Crystal	Symmetry	Method	Magnetic moment per atom [μ_B/atom]
rhombohedral Ca6 Li1 Mn2 Ni1 O12	R32, no. 155	r2SCAN meta-GGA	0.0
monoclinic Cs2 F1 Fe1 I5 Pb1	Cm, no. 8	r2SCAN+U	0.0
tetragonal intermetallic LaMoGa	P4/nmm, no. 129	r2SCAN meta-GGA	0.0
β-Nb2N	-	r2SCAN meta-GGA	0.0